Computed values

| Crystal | Space group | System | Functional | Remark | Result |
|---|---|---|---|---|---|
| Bi3GeVMoO12 | Fdd2 | (100) surface | r2SCAN | - | surface energy 0.62 J/m2 |
| Zr3Pd2N2 | R-3m | (10-17) surface | PBEsol | - | surface energy 1.30 J/m2 |
| Ca7Mg2Sb2Te6 | R-3m | - | r2SCAN+rVV10 | - | energy of formation -1.42 eV/atom |
| MnSiAs2O6 | P-1 | - | r2SCAN+U | - | theoretical band gap 3.76 eV |
| BeSe2Zn | P3m1 | - | r2SCAN | - | theoretical band gap 2.86 eV |
| MnFe3Ga | P21/m | (10-2) surface | r2SCAN | - | surface energy 1.98 J/m2 |
| AlGeNdO6Sr | P21/m | - | HSE06 | 4f levels left out | theoretical least direct gap 5.42 eV; theoretical band gap with spin-orbit coupling 5.42 eV |
| Cs2In12Na3Sc15Te32 | R-3m | - | r2SCAN+rVV10 | - | theoretical band gap 0.00 eV |